1. 53ZnO·25GeO2·13SiO2·9SnO2 glass: r2SCAN+rVV10 (remark: a learned potential made the glass) mass density (ρ) 5.041 g cm⁻³, modulus of elasticity 95.7 GPa, average number of nearest neighbors per cation 4.52, average distance between bonded atoms 1.915 Å, per-atom formation energy -1.87 eV per atom
2. As35Sb25Te16S24 glass: r2SCAN+rVV10 (remark: a learned potential made the glass) mass density (ρ) 4.846 g cm⁻³, modulus of elasticity 21.7 GPa, mean number of nearest neighbours 2.65, average distance between bonded atoms 2.579 Å, per-atom formation energy -0.00863 eV per atom
3. (HfO2)0.61(ZrO2)0.39 glass: r2SCAN+rVV10 (remark: a learned potential made the glass) mass density (ρ) 7.890 g cm⁻³, modulus of elasticity 145 GPa, average number of nearest neighbors per cation 6.42, average distance between bonded atoms 2.113 Å, per-atom formation energy -3.70 eV per atom
4. 62.9SnO2·25.8Ga2O3·11.3HfO2 glass: r2SCAN with HSE06's shift (remark: a learned potential made the glass) n (λ = 633 nm) 2.027
5. 50MgO·50SiO2 glass: r2SCAN meta-GGA (remark: a learned potential made the glass) ΔE_form -2.926 eV per atom
6. 25.8B2O3·50.3SiO2·23.9TiO2 glass: r2SCAN meta-GGA (remark: a learned potential made the glass) DC dielectric constant 5.23
7. amorphous Sn71Ga16Zn13 oxide: r2SCAN meta-GGA (remark: a learned potential made the glass) DC dielectric constant 15.1
8. amorphous Ge18As13Te69: a learned potential mass density (ρ) 5.310 g cm⁻³, atomic number density 28.85 atoms/nm³, mean number of nearest neighbours per atom 2.624
9. amorphous La44Zr26Al24Hf6 oxide: r2SCAN+rVV10 (remark: a learned potential made the glass) mass density (ρ) 5.593 g cm⁻³, modulus of elasticity 100 GPa, average number of nearest neighbors per cation 6.05, average distance between bonded atoms 2.254 Å, per-atom formation energy -3.62 eV per atom
10. Si12Se88 glass: r2SCAN with HSE06's shift (remark: a learned potential made the glass; this method failed a lab check: Tauc gap, between like materials) theoretical Tauc gap 1.47 eV
11. amorphous In58Ga28W14 oxide: r2SCAN with HSE06's shift (remark: a learned potential made the glass) theoretical Tauc gap 3.32 eV, n (λ = 633 nm) 2.050
12. amorphous Si39C35H16O10 at 2.355 g/cm³: r2SCAN meta-GGA (remark: a learned potential made the glass) DC dielectric constant 7.84